r2SCAN+rVV10 run on TlSe-type InGaSe2 (110) surface finished: IP = 4.67 eV
r2SCAN run on HfZrC2 (R-3m, No. 166) finished: theoretical density = 9.54 g cm⁻³, formation energy with respect to competing phases = 2 meV per atom, cohesion energy = 7.86 eV per atom, DOS at the Fermi level = 0.12 per eV per atom